DFT results

Ba₂Cu₃Al [Cm] | DFT (PBEsol) (remark: without LO-TO splitting) | highest Γ-point phonon frequency: 281 1/cm
Hf₃SiO₈ [I4̄2m] | DFT (PBEsol) (remark: without LO-TO splitting) | highest Γ-point phonon frequency: 833 1/cm
InGaAl2N4 [R-3m], at 10 GPa | DFT (r2SCAN) (remark: without LO-TO splitting) | highest Γ-point phonon frequency: 784 1/cm
CdSe [P42/mnm], +1.2% shear strain between [110] and [001] | hybrid DFT (HSE06) (remark: without LO-TO splitting) | highest Γ-point phonon frequency: 190 1/cm